Ti₂C₃N₆ (#167), (11-20) surface plane by r²SCAN → work function Φ 4.31 eV
Al2NbO5 (P-1) by r²SCAN → D_calc 4.17 g cm⁻³, E_hull (compound itself excluded from the hull) 75 meV per atom, cohesive energy 6.52 eV atom⁻¹
NiBe2 (I4/mmm) by r²SCAN → atomic volume 8.5 Å³ per atom
Fe₃Mn₄Sb₃ (#164) by r²SCAN+rVV10 → D_calc 7.39 g cm⁻³, E_hull (compound itself excluded from the hull) 107 meV per atom, cohesive energy 3.74 eV atom⁻¹, total DOS at the Fermi energy 0.42 per eV per atom
Sn₂MnHf (#4) by r²SCAN → maximum local moment m_max 3.96 μB, magnetisation μ_0M 0.00 T, abs((N_↑ − N_↓)/(N_↑ + N_↓)) at E_F 0.00 %, energetic preference for ferromagnetism over the lowest-lying alternative ordering -123 meV per magnetic atom
Ga₃Be₇Pt₈Co₂ (#47) by PBEsol, Reuss's bound at 300 K → Reuss lower bound on the bulk modulus at T = 300 K from GGA-PBEsol 208.7 GPa
Rb₃K₁₁Se₃P₄O₁₆ (#1) by r²SCAN → D_calc 3.11 g cm⁻³, E_hull (compound itself excluded from the hull) 24 meV per atom, cohesive energy 4.28 eV atom⁻¹
TiMoC2 (P63/mmc) by GGA-PBEsol → D_calc 7.04 g cm⁻³, total DOS at the Fermi energy 0.09 per eV per atom
Ti6Nb3Mn12AlSn2 (P-3m1) by r²SCAN → E_f -0.11 eV atom⁻¹
Ti₂AlN₃ (#160) by r²SCAN → total magnetic moment per atom 0.00 μB/atom
GaBiO₂ (#194) by r²SCAN+rVV10 → computed band gap 0.00 eV
RuCo₂Mg₃ (#164) by r²SCAN → D_calc 5.32 g cm⁻³, E_hull (compound itself excluded from the hull) 209 meV per atom, cohesive energy 3.33 eV atom⁻¹, total DOS at the Fermi energy 0.41 per eV per atom